Computed values

Compound & Case & Method & Remark & O 1s binding energy shift without final-state effects, relative to the O average in the defect-free film [eV] & Initial-state O 1s core-level binding energy shift relative to the same atom in the defect-free structure [eV] \\
\hline
a-InZnO (In:Zn = 1:5) & O atom (of a hydroxyl; neighbours Zn at 1.97 Å (which has 5 O), Zn at 2.03 Å (5 O), Zn at 2.10 Å (5 O); H at 0.969 Å; 0.97 Å from the defect) at interstitial H (charge +1; as a hydroxyl; nearest metals Zn at 2.4 Å, Zn at 2.5 Å, Zn at 2.6 Å, Zn at 2.6 Å and Zn at 2.7 Å) & r2SCAN & not checked against measurements; a learned potential made the glass; includes a lasting rearrangement of the glass; without the cell's charged background, about 0.2 eV higher per unit of positive charge; with the core hole its sign may differ & 0.50 & 1.03 \\
amorphous In-Ga-Zn oxide (In:Ga:Zn = 1:3:6) & O atom (bonded to 3 Zn; 3.63 Å from the defect) at an O vacancy (charge 0; the missing O was bonded to 1 Ga and 3 Zn; nearest metals Zn at 1.4 Å, Zn at 1.6 Å, Zn at 2.0 Å, Ga at 2.5 Å and Zn at 2.9 Å) & r2SCAN & not checked against measurements; a learned potential made the glass; with the core hole its sign may differ & -0.61 & -0.12 \\
a-InZnO (In:Zn = 1:1) & O atom (bonded to 3 In and 1 Zn; to 2 In and 1 Zn without the defect; 3.01 Å from the defect) at an O vacancy holding one H (charge +1; as H on metal; the missing O was bonded to 2 In and 1 Zn; nearest metals In at 2.0 Å, Zn at 2.1 Å, In at 2.2 Å, In at 3.1 Å and Zn at 3.7 Å) & r2SCAN & not checked against measurements; a learned potential made the glass; without the cell's charged background, about 0.2 eV higher per unit of positive charge; with the core hole its sign may differ & 0.29 & 0.14 \\
amorphous Ga-Zn oxide (Ga:Zn = 1:1) & O atom (bonded to 2 Ga and 1 Zn; 2.94 Å from the defect) at interstitial H (charge -1; as H on metal; nearest metals Zn at 1.7 Å, Zn at 1.9 Å, Ga at 2.4 Å, Ga at 3.2 Å and Zn at 3.3 Å) & r2SCAN & not checked against measurements; a learned potential made the glass; usually not the lowest form at this charge; without the cell's charged background, about 0.2 eV higher per unit of positive charge; with the core hole its sign may differ & -0.04 & -0.06 \\